According to transition-state theory on rev-vdW-DF2//r2SCAN+rVV10 (no better than guessing on published processes), the initial uptake of HfCl4 with no inhibitor on bare Cu(111) versus α-cristobalite SiO2(101) with 4.9 Cl per nm² (precursor at 10 Pa) (remark: this method missed its lab check on sticking probabilities; first steps on ideal surfaces, not a film's selectivity; the limits are for a further step that takes 1 s or no time; this approach missed its lab check on selectivity) has a lower limit of log10 of the uptake rate on Cu(111) over that on chlorinated cristobalite (150 °C) of 22.9, a lower limit of log10 of the uptake rate on Cu(111) over that on chlorinated cristobalite (250 °C) of 16.4, a lower limit of log10 of the uptake rate on Cu(111) over that on chlorinated cristobalite (350 °C) of 12.0, a upper limit of log10 of the uptake rate on Cu(111) over that on chlorinated cristobalite (150 °C) of 37.5, a upper limit of log10 of the uptake rate on Cu(111) over that on chlorinated cristobalite (250 °C) of 33.6 and a upper limit of log10 of the uptake rate on Cu(111) over that on chlorinated cristobalite (350 °C) of 30.8.